At the HSE level, N on O's site in rhombohedral YOF (R-3m) (remark: the host's gap may be too narrow; not checked against measurements) shows a transition level (4+/2+) above E_v of 1.77 eV, a transition level (4+/2+) below E_c of 4.87 eV, an acceptor level (0/-) above E_v of 2.50 eV and an acceptor level (0/-) below E_c of 4.14 eV. At the r²SCAN+rVV10 with HSE06 band edges level, a Co-for-Cd substitution in CdMg₃Te₄ (P-43m) (an ordered alloy) (remark: spin-orbit coupling matters here, and is left out; less sure for a partly filled d or f shell; a charge may not be stable; the host's gap may be too narrow; this method missed its lab check) shows a donor level (+/0) above E_v of 0.03 eV and a donor level (+/0) below E_c of 2.73 eV. According to DD-r²SCAN, F on O's site in cubic Y2O3 (Ia-3) (net spin 1 μB at charge 0 and 0 μB at charge -1, in a metastable form at charge 0) (remark: it has rearranged away from the named sites) has an acceptor level (0/-) above E_v of 5.46 eV and an acceptor level (0/-) below E_c of 1.35 eV. At the HISS level, a pair made of a Sn-for-Si substitution and a S-for-O substitution in low quartz (silicon dioxide) (net spin 1 μB at charge +3 and 0 μB at charge +2, in a metastable form at charge +2) (remark: it has rearranged away from the named sites; one charge is never the lowest (negative U); an unsure charge correction; this method missed its lab check) shows a triple donor level (3+/2+) above E_v of 2.23 eV and a triple donor level (3+/2+) below E_c of 6.74 eV. At the HSE level, the Mo interstitial in Al₃InP₄ (P-43m) (an ordered alloy) (remark: a lower state may be missing; less sure for a partly filled d or f shell; a charge may not be stable; the host's gap may be too narrow; this method missed its lab check) shows a triple donor level (3+/2+) above E_v of 0.04 eV and a triple donor level (3+/2+) below E_c of 2.36 eV. According to DD-r²SCAN, a Pt-for-Zn substitution in wurtzite zinc(II) oxide (P6₃mc) (net spin 0 μB at charge 0 and 1 μB at charge -1, in a metastable form at charge 0) has an acceptor level (0/-) above E_v of 2.57 eV and an acceptor level (0/-) below E_c of 0.78 eV. At the r²SCAN with HSE06 band edges level, a Ca-for-Hf substitution in hafnia (P4₂/nmc) (remark: the host's gap may be too narrow; the carriers probably lie mostly on the host's atoms) shows a transition level (0/2-) above E_v of 1.42 eV and a transition level (0/2-) below E_c of 4.95 eV. According to HISS, a vacancy of B in BN (F-43m) (net spin 3 μB at charge 0 and 2 μB at charge -1) (remark: this method missed its lab check) has an acceptor level (0/-) above E_v of 2.65 eV and an acceptor level (0/-) below E_c of 4.01 eV. At the r²SCAN+rVV10 with HSE06 band edges level, an I-for-Sb substitution in cubic aluminum antimonide (remark: spin-orbit coupling matters here, and is left out) shows a transition level (2+/0) above E_v of 1.21 eV and a transition level (2+/0) below E_c of 0.55 eV. At the DD-PBE0 on r²SCAN geometries level, Au_i in amorphous Si₃N₄ (mean over cells' lowest sites) (remark: not checked against measurements; a learned potential made the glass; charge or spin leaves the guest in some cells; the guest binds to a flaw of the glass in some cells) shows a triple donor level (3+/2+) above E_v of 0.32 eV. At the r²SCAN with HSE06 band edges level, a K-for-Ce substitution in ceria (cerium dioxide) (remark: r2SCAN misplaces the host's 4f levels; the host's gap may be too narrow; the carriers probably lie mostly on the host's atoms) shows a transition level (+/-) above E_v of 1.09 eV, a transition level (+/-) below E_c of 2.54 eV, a transition level (-/3-) above E_v of 1.18 eV and a transition level (-/3-) below E_c of 2.45 eV. At the HSE level, Mg on Ga's site next to a vacancy of P in zinc-blende GaP (F-43m) (in its lowest form at each charge) (remark: not checked against measurements) shows a double acceptor level (-/2-) above E_v of 1.62 eV, a pressure coefficient of ε(-1/-2) − E_V of -17 meV/GPa and a pressure coefficient of the depth of the (-1/-2) charge transition level below the conduction band edge of -4 meV/GPa. According to DD-PBE0 on r²SCAN geometries, an extra Co atom in hydrogenated amorphous carbon (a-C:H) with 36% H (mean over cells' lowest sites) (remark: not checked against measurements; the glass is a bond-switching model; an electronic state is unsure; charge or spin leaves the guest in some cells) has an acceptor level (0/-) above E_v of 2.99 eV. At the HSE level, Ag on Zr's site in monoclinic ZrO2 (P21/c) (net spin 0 μB at charge -1 and 1 μB at charge -2) shows a double acceptor level (-/2-) above E_v of 2.05 eV and a double acceptor level (-/2-) below E_c of 3.24 eV. According to HISS, a pair made of a Sc-for-Ga substitution and a F-for-N substitution in wurtzite gallium(III) nitride (P6₃mc) (net spin 0 μB at charge +2 and 1 μB at charge +1) (remark: one charge is never the lowest (negative U); this method missed its lab check) has a double donor level (2+/+) above E_v of 3.17 eV and a double donor level (2+/+) below E_c of 0.89 eV. According to dielectric-dependent range-separated hybrid r²SCAN, Mo-substitutional Ga in freestanding ML 2H-MoSe₂ (remark: such values missed their lab check) has a donor level (+/0) above E_v of 0.30 eV, a donor level (+/0) below E_c of 2.14 eV, an absolute (+1/0) transition level (vacuum level = 0) of -5.69 eV, an acceptor level (0/-) above E_v of 1.42 eV, an acceptor level (0/-) below E_c of 1.02 eV and an absolute (0/-1) transition level (vacuum level = 0) of -4.57 eV.